Computed values

Within one-shot HSE06 on r2SCAN+rVV10 orbitals and geometries, a free-standing (-111) film of 2 cation layers cut from monoclinic (P21/c) HfO2 (with 4 H2O taken up on each face per 44 Å² cell) (remark: the same calculation in r2SCAN+rVV10 missed its lab check) is found to have a specific surface energy (mean of both faces, relative to the crystal and free H2O at 0 K) of -0.30 J m⁻² and an E_ads per H2O on the clean slab (negative if exothermic) of -0.950 eV.